Relaxed structures from a DFT study of these cases:
- an O vacancy with added H near the interface of Al2O3 on GaN(0001)
- an O vacancy near the interface of Al2O3 on GaN(0001)

They can include metastable forms and reference structures, such as a clean host or a free molecule. Learned potentials proposed many of the starting structures, and made any amorphous part.

A periodic cell (Al52Ga75H5N75O78, charge +3), relaxed in r2SCAN:
285
Lattice="11.4785 0 0 -0.4415 11.47 0 -0.3313 -0.3754 23.6772" pbc="T T T"
N 2.537 4 0.037
N 0.802 10.092 0.047
N 8.759 2.47 0.124
N 7.883 5.508 0.061
N 6.552 0.179 0.234
N 0.346 1.692 0.195
N 10.966 4.79 0.18
N 4.762 6.276 0.2
N 6.975 8.564 0.16
N 3.918 9.371 0.213
N 1.698 7.064 0.258
N 10.059 7.842 0.294
N 9.17 10.906 0.275
Ga 5.174 1.484 0.671
Ga 2.168 2.2 0.691
Ga 7.372 3.747 0.69
Ga 4.318 4.47 0.742
Ga 10.49 3.003 0.794
Ga 1.257 5.242 0.805
Ga 9.588 6.022 0.832
Ga 6.572 6.761 0.786
Ga 3.491 7.579 0.836
Ga 0.356 8.358 0.837
Ga 5.685 9.837 0.835
Ga 2.554 10.633 0.751
Ga 10.977 11.341 0.802
Ga 8.31 0.739 0.851
Ga 8.698 9.099 0.883
N 5.199 1.442 2.661
N 2.125 2.202 2.666
N 10.515 2.968 2.738
N 7.409 3.73 2.683
N 4.319 4.486 2.707
N 1.249 5.26 2.749
N 6.545 6.786 2.743
N 2.552 10.62 2.719
N 10.969 11.372 2.748
N 8.3 0.693 2.779
N 9.626 6.019 2.775
N 3.448 7.559 2.772
N 0.369 8.325 2.778
N 8.739 9.091 2.811
N 5.664 9.854 2.769
Ga 3.446 0.938 3.327
Ga 5.651 3.214 3.324
Ga 6.52 0.183 3.358
Ga 0.371 1.696 3.353
Ga 8.737 2.483 3.368
Ga 2.566 3.97 3.353
Ga 10.96 4.748 3.378
Ga 7.851 5.498 3.363
Ga 4.777 6.266 3.352
Ga 1.687 7.039 3.397
Ga 10.074 7.806 3.393
Ga 6.969 8.566 3.4
Ga 3.887 9.353 3.364
Ga 0.808 10.105 3.4
Ga 9.19 10.885 3.386
N 6.529 0.168 5.314
N 3.441 0.929 5.295
N 0.362 1.687 5.322
N 8.749 2.462 5.33
N 5.654 3.218 5.292
N 2.557 3.97 5.318
N 10.957 4.738 5.337
N 7.86 5.508 5.319
N 4.775 6.275 5.316
N 6.977 8.574 5.349
N 3.888 9.337 5.322
N 9.194 10.873 5.341
N 1.678 7.026 5.362
N 10.08 7.798 5.36
N 0.797 10.087 5.366
Ga 8.295 0.672 5.937
Ga 5.206 1.44 5.923
Ga 7.415 3.73 5.939
Ga 4.328 4.489 5.919
Ga 9.622 6.003 5.947
Ga 6.544 6.783 5.946
Ga 3.454 7.55 5.936
Ga 8.75 9.084 5.944
Ga 5.651 9.856 5.948
Ga 2.576 10.617 5.93
Ga -0.083 -0.089 5.957
Ga 2.124 2.191 5.954
Ga 10.515 2.958 5.959
Ga 1.237 5.233 5.968
Ga 0.361 8.297 5.985
N -0.075 -0.102 7.939
N 8.299 0.649 7.9
N 5.201 1.438 7.88
N 2.119 2.18 7.934
N 10.518 2.95 7.936
N 7.42 3.728 7.899
N 4.319 4.499 7.877
N 9.62 5.991 7.91
N 6.559 6.796 7.905
N 3.448 7.544 7.907
N 8.763 9.079 7.905
N 5.647 9.858 7.912
N 2.579 10.607 7.887
N 1.225 5.212 7.954
N 0.37 8.275 8.019
Ga 6.524 0.182 8.531
Ga 3.46 0.906 8.523
Ga 8.733 2.431 8.508
Ga 5.643 3.223 8.478
Ga 2.586 3.959 8.544
Ga 7.857 5.507 8.549
Ga 4.794 6.277 8.492
Ga 1.734 6.96 8.531
Ga 10.015 7.759 8.517
Ga 6.989 8.595 8.512
Ga 3.886 9.331 8.525
Ga 0.837 10.111 8.483
Ga 9.18 10.859 8.533
Ga 0.355 1.682 8.557
Ga 10.918 4.736 8.586
N 8.716 2.416 10.447
N 5.631 3.242 10.419
N 4.797 6.303 10.429
N 6.493 0.22 10.497
N 3.449 0.876 10.487
N 2.608 3.946 10.526
N 7.846 5.517 10.527
N 10.045 7.734 10.525
N 7.024 8.641 10.46
N 3.873 9.325 10.482
N 0.86 10.048 10.504
N 9.206 10.856 10.507
N 0.348 1.649 10.592
N 10.874 4.728 10.579
N 1.717 6.917 10.634
Ga 0.366 8.212 10.667
Ga 7.396 3.706 11.005
Ga 5.662 9.886 11.037
Ga -0.516 11.292 11.039
Ga 5.171 1.508 11.098
Ga 2.166 2.155 11.088
Ga 10.424 2.92 11.107
Ga 4.383 4.543 11.061
Ga 6.539 6.842 11.064
Ga 3.51 7.55 11.125
Ga 8.784 9.097 11.145
Ga 8.273 0.656 11.179
Ga 1.193 5.086 11.182
Ga 2.621 10.596 11.183
Ga 9.555 5.989 11.308
H 0.487 9.724 12.536
H 8.291 0.537 12.712
O 7.283 3.38 12.833
O 6.637 7.31 12.842
O 2.015 1.872 12.949
O 4.75 2.024 12.904
O 1.02 4.318 12.889
O 4.744 4.782 12.931
O 3.877 7.51 12.94
O 5.413 9.934 12.866
O 10.263 2.708 13.018
O 9.121 8.941 12.992
O -0.103 10.347 12.982
O 2.62 10.736 13.131
O 9.186 6.163 13.186
Al 0.463 2.436 13.651
Al 5.641 3.398 13.729
Al 8.168 7.612 13.719
Al 5.379 8.314 13.815
Al 8.647 2.92 13.893
Al 4.049 6.067 13.941
Al 4.252 10.728 13.943
Al 3.372 2.004 14.122
Al 1.172 11.113 14.348
Al 10.349 9.289 14.379
O 0.148 0.821 14.476
Al 1.201 4.774 14.525
O 8.501 1.368 14.795
O 6.99 8.601 14.839
O 2.533 5.851 14.881
O 5.29 0.595 14.96
O 4.119 3.402 14.999
Al 9.496 5.765 14.986
O 4.422 9.385 15.022
O 8.982 4.07 15.132
O 5.114 6.827 15.068
O 6.652 3.042 15.192
O 1.21 3.09 15.172
O -0.227 5.393 15.224
O 9.659 7.742 15.168
O 2.84 0.705 15.295
Al 10.049 0.667 15.299
O 0.551 9.629 15.26
O 9.311 10.41 15.308
Al 6.849 1.223 15.579
O 7.572 6.012 15.626
Al 7.824 9.702 15.967
Al 7.468 4.293 16.247
Al 6.49 7.323 16.157
Al 2.449 6.547 16.543
O 6.986 11.1 16.487
Al 4.323 0.869 16.595
O 10.486 1.723 16.631
Al 4.28 3.928 16.728
O 2.635 8.272 16.655
Al 4.109 9.18 16.703
Al 0.759 2.259 16.75
Al 0.896 8.876 16.924
Al -0.172 5.374 17.024
O 9.639 5.964 17.044
O 0.766 6.864 17.081
Al 9.506 7.732 17.145
O 7.869 8.356 17.119
O 6.025 1.502 17.192
O 5.889 4.542 17.32
O 3.703 2.399 17.41
O 5.31 8.025 17.374
O 3.162 5.209 17.452
O 10.654 9.015 17.476
O 3.962 10.766 17.48
O 0.385 3.798 17.555
O 8.519 3.872 17.729
Al 9.504 2.459 17.922
Al 7.037 0.403 18.043
O 1.424 1.279 18.011
O 8.527 1.13 18.549
O 1.528 9.766 18.451
Al 9.013 5.422 18.736
Al 1.531 -0.062 19.146
O 9.649 7.32 19.09
Al 5.077 7.68 19.102
Al 3.462 2.361 19.193
Al 5.909 4.668 19.158
Al 10.245 9.345 19.204
O 10.76 5.082 19.259
O 5.883 10.848 19.269
O 10.537 2.28 19.362
Al 0.332 3.534 19.415
Al 2.935 5.337 19.43
O 4.659 6.005 19.413
O 3.739 8.811 19.408
O 8.655 10.184 19.378
Al 4.079 10.645 19.396
O -0.637 11.052 19.358
O 2.193 3.639 19.505
O 1.679 6.639 19.53
Al 9.849 0.538 19.644
O 3.378 0.586 19.572
O 4.935 3.279 19.709
O 7.521 5.231 19.707
Al 1.946 8.447 19.695
Al -0.202 6.728 19.867
O 6.502 8.139 19.947
Al 7.092 9.743 19.892
O 0.122 8.522 20.119
O 1.598 -0.293 21.129
O 6.772 2.087 21.347
O 0.488 3.677 21.295
O 3.072 5.16 21.33
O 3.98 10.617 21.328
O 9.333 0.681 21.375
O 3.436 2.278 21.474
O 2.051 8.65 21.504
Al 5.307 2.965 21.614
O 8.977 3.89 21.578
O 5.824 4.795 21.587
O 10.741 6.296 21.552
Al 3.162 0.444 21.69
Al 7.604 5.156 21.698
O 8.01 6.939 21.734
O 4.836 7.653 21.743
O 10.013 9.281 21.724
O 7.23 9.8 21.657
Al 2.236 3.651 21.807
Al 0.488 9.606 21.787
Al 8.372 2.161 21.925
Al 6.634 8.099 21.902
Al 10.596 4.532 22.015
Al 4.496 5.912 22.027
Al 3.672 9.006 22.045
Al 9.616 7.544 22.147
Al 8.768 10.518 22.129
H 6.263 -0.232 22.891
H -0.017 1.292 22.851
H 1.381 6.721 22.915
N 3.104 0.518 23.648
N 5.277 2.868 23.651

A periodic cell (Al52Ga75H5N75O78, charge +3), relaxed in r2SCAN:
285
Lattice="11.4785 0 0 -0.4415 11.47 0 -0.3313 -0.3754 23.6772" pbc="T T T"
N 2.543 4.004 0.031
N 8.766 2.472 0.121
N 7.895 5.512 0.06
N 0.812 10.099 0.05
N 6.56 0.182 0.238
N 0.352 1.696 0.197
N 10.975 4.792 0.178
N 4.774 6.279 0.2
N 6.989 8.57 0.161
N 3.932 9.376 0.222
N 1.707 7.066 0.257
N 10.074 7.843 0.286
N 9.182 10.91 0.278
Ga 5.183 1.49 0.677
Ga 2.173 2.205 0.695
Ga 7.381 3.751 0.695
Ga 4.324 4.473 0.744
Ga 10.494 3.005 0.799
Ga 1.265 5.244 0.809
Ga 9.597 6.026 0.835
Ga 6.582 6.766 0.792
Ga 3.499 7.582 0.838
Ga 0.367 8.362 0.841
Ga 5.698 9.84 0.846
Ga 2.564 10.638 0.756
Ga 10.987 11.346 0.811
Ga 8.318 0.741 0.854
Ga 8.712 9.1 0.884
N 5.196 1.44 2.663
N 2.121 2.201 2.668
N 10.511 2.966 2.741
N 7.407 3.727 2.685
N 4.313 4.482 2.708
N 1.245 5.256 2.75
N 6.543 6.783 2.746
N 2.551 10.619 2.72
N 8.298 0.69 2.78
N 9.625 6.016 2.776
N 3.445 7.556 2.771
N 0.366 8.322 2.778
N 8.738 9.086 2.81
N 5.663 9.851 2.777
N 10.966 11.37 2.753
Ga 3.441 0.936 3.334
Ga 5.647 3.212 3.329
Ga 6.517 0.182 3.364
Ga 0.366 1.693 3.36
Ga 8.734 2.479 3.377
Ga 2.56 3.967 3.362
Ga 10.956 4.744 3.388
Ga 7.85 5.495 3.369
Ga 4.771 6.263 3.356
Ga 1.683 7.035 3.399
Ga 10.071 7.803 3.4
Ga 6.969 8.562 3.408
Ga 3.882 9.349 3.368
Ga 0.805 10.102 3.403
Ga 9.186 10.88 3.392
N 6.515 0.161 5.316
N 3.424 0.921 5.3
N 0.346 1.677 5.324
N 8.736 2.451 5.338
N 5.64 3.21 5.295
N 2.538 3.96 5.327
N 10.942 4.728 5.348
N 7.848 5.497 5.323
N 4.755 6.264 5.318
N 3.87 9.326 5.323
N 9.177 10.86 5.343
N 1.661 7.015 5.358
N 10.064 7.788 5.362
N 6.964 8.564 5.356
N 0.782 10.079 5.359
Ga 8.281 0.658 5.947
Ga 5.19 1.43 5.928
Ga 7.4 3.719 5.946
Ga 4.309 4.477 5.925
Ga 6.524 6.769 5.945
Ga 3.431 7.539 5.944
Ga 5.632 9.848 5.947
Ga 2.556 10.606 5.937
Ga 2.103 2.179 5.967
Ga 10.503 2.945 5.973
Ga 1.222 5.229 5.981
Ga 9.609 5.996 5.958
Ga 0.348 8.291 5.987
Ga 8.737 9.073 5.96
Ga 10.938 11.369 5.961
N -0.103 -0.124 7.928
N 8.275 0.629 7.909
N 5.178 1.422 7.883
N 2.084 2.16 7.949
N 7.395 3.712 7.906
N 4.288 4.476 7.883
N 9.597 5.98 7.924
N 6.519 6.771 7.901
N 3.407 7.527 7.914
N 8.737 9.058 7.924
N 5.613 9.846 7.907
N 2.547 10.59 7.89
N 10.498 2.926 7.952
N 1.199 5.207 7.97
N 0.345 8.267 7.991
Ga 6.498 0.165 8.538
Ga 3.434 0.887 8.525
Ga 8.708 2.411 8.513
Ga 5.616 3.204 8.483
Ga 7.829 5.495 8.546
Ga 4.75 6.258 8.491
Ga 10.019 7.75 8.531
Ga 6.946 8.573 8.492
Ga 3.853 9.313 8.525
Ga 0.799 10.092 8.504
Ga 0.321 1.635 8.591
Ga 2.551 3.941 8.551
Ga 10.895 4.715 8.592
Ga 1.682 6.967 8.561
Ga 9.168 10.845 8.552
N 5.597 3.22 10.428
N 4.733 6.273 10.429
N 6.937 8.601 10.434
N 6.46 0.199 10.507
N 3.421 0.853 10.486
N 8.682 2.391 10.453
N 2.563 3.914 10.538
N 7.803 5.504 10.526
N 10.029 7.726 10.542
N 3.832 9.296 10.481
N 0.825 10.038 10.486
N 9.18 10.827 10.523
N 0.298 1.571 10.628
N 10.842 4.695 10.589
N 1.655 6.914 10.672
Ga 0.334 8.25 10.83
Ga 7.367 3.685 10.999
Ga 5.607 9.869 11.041
Ga 5.131 1.487 11.108
Ga 2.113 2.108 11.069
Ga 10.4 2.874 11.099
Ga 4.339 4.513 11.063
Ga 6.473 6.811 11.052
Ga 3.459 7.529 11.137
Ga 8.691 9.058 11.053
Ga 8.246 0.625 11.184
Ga 1.157 5.069 11.186
Ga 2.566 10.562 11.165
Ga -0.545 11.178 11.217
Ga 9.524 5.973 11.282
H 8.261 0.527 12.721
O 7.262 3.367 12.831
O 6.492 7.247 12.847
O 1.962 1.804 12.945
O 4.702 2.017 12.93
O 1.016 4.293 12.91
O 4.723 4.767 12.932
O 8.825 8.894 12.901
O 5.351 9.934 12.873
O 10.247 2.703 13.022
O 3.798 7.496 12.966
O -0.206 10.272 13.049
O 2.6 10.72 13.083
O 9.148 6.149 13.158
Al 0.445 2.466 13.644
Al 5.631 3.383 13.731
Al 8.015 7.501 13.709
Al 5.287 8.333 13.817
Al 8.638 2.931 13.885
Al 4.206 10.783 13.947
Al 4.05 6.052 13.951
Al 10.096 9.328 14.042
Al 3.301 2.085 14.131
Al 1.14 11.181 14.157
O 0.168 0.859 14.539
Al 1.22 4.771 14.542
O 8.516 1.387 14.797
O 6.918 8.621 14.83
Al 9.543 5.789 14.936
O 2.536 5.853 14.908
H 1.734 9.115 14.901
O 5.374 0.565 14.977
O 4.132 3.436 15.009
O 4.296 9.396 15.011
O 8.992 4.103 15.102
O 5.071 6.841 15.109
O 9.724 7.796 15.059
O 2.912 0.708 15.22
O 1.281 3.078 15.156
O 6.666 3.064 15.195
O -0.206 5.384 15.241
O 9.317 10.404 15.235
Al 10.051 0.67 15.304
O 1.031 9.642 15.323
O 7.581 6.073 15.506
Al 6.885 1.242 15.595
Al 7.816 9.718 15.923
Al 6.491 7.344 16.145
Al 7.5 4.337 16.208
O 7.055 11.128 16.514
Al 4.353 0.868 16.563
O 10.475 1.728 16.643
Al 2.481 6.502 16.583
Al 0.767 2.23 16.724
Al 4.33 3.924 16.738
Al 4.142 9.195 16.718
O 2.714 8.208 16.78
O 9.639 6.032 16.981
Al 9.591 7.804 17.008
Al -0.18 5.373 17.06
O 0.786 6.864 17.092
O 7.936 8.367 17.052
Al 1 8.848 17.051
O 6.058 1.518 17.2
O 5.937 4.59 17.304
O 3.738 2.392 17.401
O 5.377 8.079 17.388
O 10.738 9.072 17.425
O 0.422 3.783 17.524
O 3.201 5.179 17.48
O 3.987 10.78 17.485
O 8.563 3.931 17.699
Al 9.515 2.496 17.933
O 1.447 1.241 17.965
Al 7.067 0.427 18.062
O 1.594 9.773 18.509
O 8.539 1.18 18.586
Al 9.027 5.513 18.694
O 9.701 7.376 19.048
O 10.807 5.136 19.149
Al 5.117 7.704 19.11
Al 1.556 -0.048 19.158
Al 3.502 2.37 19.183
Al 5.947 4.698 19.155
Al 10.261 9.34 19.181
O 8.676 10.2 19.347
O 5.905 10.867 19.279
O 10.574 2.302 19.356
Al 0.366 3.554 19.389
Al 2.979 5.333 19.438
O 4.695 6.029 19.406
O 3.784 8.826 19.441
Al 4.101 10.663 19.406
O -0.613 11.052 19.355
O 2.22 3.635 19.5
O 1.724 6.648 19.537
O 3.396 0.603 19.577
Al 9.879 0.552 19.639
O 4.96 3.31 19.691
O 7.559 5.271 19.691
Al 1.999 8.447 19.743
Al -0.166 6.751 19.847
Al 7.121 9.763 19.894
O 6.544 8.154 19.95
O 0.157 8.534 20.115
O 1.615 -0.275 21.136
O 6.785 2.096 21.338
O 0.506 3.721 21.268
O 3.108 5.161 21.325
O 3.997 10.635 21.338
O 9.359 0.69 21.372
O 3.465 2.294 21.474
O 10.741 6.291 21.512
O 2.074 8.662 21.532
Al 5.325 2.978 21.616
O 8.992 3.895 21.57
O 5.852 4.809 21.575
Al 3.18 0.461 21.7
Al 7.629 5.169 21.702
O 8.032 6.95 21.734
O 4.862 7.665 21.745
O 10.035 9.289 21.718
O 7.258 9.815 21.657
Al 2.253 3.661 21.802
Al 0.503 9.623 21.792
Al 8.384 2.165 21.922
Al 6.66 8.113 21.906
Al 10.607 4.537 22.018
Al 4.524 5.923 22.032
Al 9.638 7.551 22.141
Al 3.701 9.023 22.058
Al 8.795 10.529 22.135
H 6.269 -0.23 22.895
H -0.013 1.292 22.854
H 1.391 6.723 22.914
N 5.288 2.876 23.65
N 3.112 0.527 23.651

A periodic cell (Al52Ga75H5N75O78, charge +3), relaxed in r2SCAN:
285
Lattice="11.4785 0 0 -0.4415 11.47 0 -0.3313 -0.3754 23.6772" pbc="T T T"
N 2.541 4.005 0.033
N 0.809 10.098 0.048
N 8.763 2.473 0.124
N 7.891 5.511 0.06
N 6.557 0.181 0.238
N 0.351 1.696 0.197
N 10.973 4.791 0.177
N 4.77 6.279 0.2
N 6.983 8.567 0.158
N 3.925 9.374 0.212
N 1.703 7.065 0.255
N 10.069 7.842 0.282
N 9.178 10.909 0.276
Ga 5.181 1.49 0.676
Ga 2.173 2.205 0.694
Ga 7.378 3.751 0.696
Ga 4.322 4.473 0.744
Ga 10.493 3.005 0.799
Ga 1.262 5.243 0.809
Ga 9.595 6.024 0.833
Ga 6.579 6.764 0.791
Ga 3.495 7.581 0.836
Ga 0.363 8.361 0.837
Ga 5.691 9.838 0.84
Ga 2.562 10.638 0.753
Ga 10.984 11.345 0.808
Ga 8.316 0.74 0.855
Ga 8.707 9.099 0.882
N 5.199 1.441 2.664
N 2.123 2.202 2.667
N 10.514 2.968 2.741
N 7.409 3.728 2.687
N 4.316 4.483 2.709
N 6.545 6.783 2.747
N 2.553 10.62 2.717
N 8.301 0.69 2.781
N 1.246 5.256 2.751
N 9.627 6.017 2.776
N 3.446 7.556 2.769
N 0.367 8.322 2.775
N 8.739 9.086 2.808
N 5.664 9.85 2.773
N 10.967 11.371 2.75
Ga 3.443 0.937 3.333
Ga 5.65 3.213 3.33
Ga 6.519 0.181 3.361
Ga 0.369 1.694 3.358
Ga 8.737 2.479 3.377
Ga 2.563 3.968 3.362
Ga 10.958 4.745 3.39
Ga 7.853 5.495 3.37
Ga 4.773 6.264 3.356
Ga 1.685 7.036 3.398
Ga 10.073 7.803 3.399
Ga 6.971 8.563 3.407
Ga 3.884 9.349 3.367
Ga 0.808 10.103 3.4
Ga 9.189 10.879 3.391
N 6.522 0.161 5.315
N 3.431 0.924 5.299
N 0.354 1.68 5.322
N 8.744 2.453 5.339
N 5.648 3.213 5.297
N 2.545 3.963 5.328
N 7.856 5.498 5.326
N 4.762 6.268 5.319
N 3.877 9.327 5.323
N 9.185 10.86 5.344
N 10.949 4.73 5.351
N 1.668 7.018 5.357
N 10.072 7.789 5.362
N 6.972 8.565 5.357
N 0.79 10.081 5.356
Ga 8.289 0.66 5.945
Ga 5.197 1.432 5.926
Ga 7.409 3.72 5.948
Ga 4.316 4.48 5.926
Ga 6.531 6.769 5.945
Ga 3.438 7.541 5.947
Ga 5.638 9.849 5.945
Ga 2.564 10.609 5.934
Ga 2.109 2.182 5.968
Ga 10.512 2.945 5.976
Ga 1.229 5.233 5.983
Ga 9.617 5.998 5.962
Ga 0.356 8.293 5.986
Ga 8.746 9.073 5.961
Ga 10.948 11.371 5.959
N -0.087 -0.12 7.924
N 8.289 0.63 7.907
N 5.19 1.426 7.88
N 2.094 2.165 7.95
N 7.41 3.714 7.911
N 4.301 4.482 7.883
N 9.611 5.985 7.932
N 6.532 6.771 7.902
N 3.418 7.529 7.92
N 8.752 9.057 7.933
N 5.625 9.847 7.906
N 2.56 10.594 7.885
N 10.511 2.926 7.956
N 1.21 5.215 7.972
N 0.357 8.271 7.988
Ga 6.51 0.168 8.53
Ga 3.445 0.89 8.522
Ga 8.722 2.412 8.516
Ga 5.627 3.208 8.481
Ga 2.563 3.948 8.55
Ga 4.764 6.262 8.497
Ga 10.044 7.753 8.534
Ga 6.954 8.571 8.486
Ga 3.861 9.318 8.524
Ga 0.814 10.095 8.507
Ga 9.188 10.851 8.544
Ga 0.334 1.635 8.601
Ga 10.909 4.715 8.595
Ga 7.843 5.498 8.553
Ga 1.69 6.975 8.572
N 5.613 3.226 10.424
N 4.758 6.28 10.436
N 6.953 8.599 10.434
N 6.477 0.201 10.5
N 3.438 0.86 10.48
N 8.699 2.384 10.463
N 2.579 3.928 10.532
N 7.825 5.505 10.537
N 3.846 9.305 10.481
N 0.849 10.048 10.477
N 9.205 10.823 10.517
N 0.315 1.567 10.637
N 10.856 4.697 10.589
N 10.056 7.731 10.57
N 1.667 6.926 10.684
Ga 0.36 8.276 10.886
Ga 7.382 3.683 10.998
Ga 8.72 9.047 10.985
Ga 5.617 9.872 11.031
Ga 5.148 1.49 11.1
Ga 2.133 2.121 11.065
Ga 10.42 2.874 11.105
Ga 4.354 4.518 11.064
Ga 6.496 6.811 11.077
Ga 3.477 7.536 11.136
Ga 8.264 0.615 11.168
Ga 1.173 5.078 11.194
Ga 2.581 10.575 11.172
Ga 9.546 5.971 11.291
Ga -0.521 11.164 11.252
H 8.284 0.415 12.71
O 7.278 3.363 12.828
O 2.01 1.866 12.927
O 4.739 2.004 12.918
O 1.01 4.311 12.907
O 4.743 4.772 12.934
O 6.563 7.269 12.865
O 5.407 9.939 12.87
O 10.258 2.704 13.023
O 3.851 7.504 12.953
O 8.793 9.014 12.954
O -0.19 10.213 12.996
O 2.63 10.731 13.089
O 9.216 6.224 13.166
H 8.273 9.802 13.188
Al 0.469 2.439 13.633
Al 5.638 3.379 13.727
Al 8.049 7.481 13.818
Al 5.323 8.331 13.819
Al 8.651 2.935 13.885
Al 4.059 6.062 13.946
Al 4.236 10.768 13.943
Al 3.334 2.028 14.119
Al 1.154 11.048 14.217
Al 10.497 9.332 14.413
O 0.173 0.825 14.462
Al 1.24 4.753 14.541
O 8.522 1.386 14.787
O 2.551 5.847 14.897
O 6.955 8.641 14.851
O 5.365 0.583 14.968
O 4.137 3.407 14.996
Al 9.591 5.796 14.951
O 4.376 9.404 15.014
O 8.998 4.125 15.086
O 5.095 6.842 15.095
O 9.724 7.787 15.104
O 2.898 0.671 15.24
O 1.268 3.062 15.157
O 6.681 3.07 15.188
O 9.304 10.406 15.237
Al 10.072 0.669 15.269
O -0.177 5.379 15.252
O 0.614 9.661 15.31
O 7.597 6.109 15.47
Al 6.887 1.244 15.593
Al 7.841 9.712 15.98
Al 7.505 4.352 16.19
Al 6.477 7.351 16.161
O 7.046 11.125 16.517
Al 4.35 0.873 16.562
O 10.5 1.713 16.62
Al 2.448 6.548 16.557
Al 0.783 2.236 16.73
Al 4.309 3.945 16.717
O 2.653 8.266 16.703
Al 4.11 9.202 16.703
O 9.633 5.99 16.988
Al 0.93 8.908 16.951
Al -0.168 5.371 17.068
O 0.761 6.876 17.1
Al 9.551 7.753 17.133
O 7.901 8.34 17.093
O 6.052 1.524 17.194
O 5.931 4.614 17.279
O 3.73 2.407 17.386
O 5.333 8.071 17.382
O 0.416 3.779 17.528
O 3.183 5.213 17.457
O 10.67 9.054 17.472
O 3.981 10.786 17.483
O 8.549 3.901 17.683
Al 9.523 2.477 17.905
O 1.451 1.285 18.012
Al 7.056 0.432 18.06
O 1.549 9.788 18.471
O 8.538 1.171 18.568
Al 9.024 5.453 18.708
Al 5.932 4.693 19.138
O 9.667 7.322 19.056
Al 5.093 7.705 19.107
Al 1.55 -0.043 19.161
Al 3.484 2.373 19.165
O 10.805 5.112 19.166
Al 10.26 9.374 19.206
O 10.556 2.304 19.349
O 5.898 10.873 19.279
Al 0.365 3.538 19.389
Al 2.964 5.345 19.428
O 4.684 6.026 19.401
O 3.757 8.831 19.419
O 8.666 10.203 19.362
Al 4.095 10.665 19.399
O -0.623 11.077 19.368
O 2.217 3.648 19.493
O 1.707 6.651 19.532
O 3.397 0.606 19.578
Al 9.864 0.566 19.645
O 4.951 3.305 19.679
O 7.546 5.241 19.69
Al 1.967 8.459 19.702
Al -0.177 6.741 19.843
O 6.523 8.158 19.945
Al 7.107 9.765 19.897
O 0.134 8.529 20.107
O 1.614 -0.278 21.133
O 6.779 2.099 21.338
O 0.503 3.703 21.271
O 3.094 5.167 21.324
O 3.993 10.63 21.332
O 9.345 0.693 21.376
O 3.461 2.297 21.476
O 10.737 6.288 21.514
O 2.06 8.663 21.506
Al 5.316 2.979 21.61
O 8.988 3.894 21.571
O 5.839 4.806 21.579
Al 3.18 0.461 21.694
Al 7.617 5.163 21.7
O 8.021 6.945 21.726
O 4.849 7.662 21.738
O 10.026 9.289 21.712
O 7.247 9.811 21.659
Al 2.25 3.663 21.803
Al 0.501 9.621 21.792
Al 8.376 2.167 21.926
Al 6.648 8.109 21.902
Al 10.606 4.532 22.015
Al 4.512 5.921 22.03
Al 3.684 9.018 22.046
Al 9.629 7.546 22.136
Al 8.785 10.528 22.133
H 6.267 -0.231 22.895
H -0.014 1.294 22.853
H 1.388 6.72 22.912
N 3.111 0.526 23.648
N 5.286 2.875 23.651
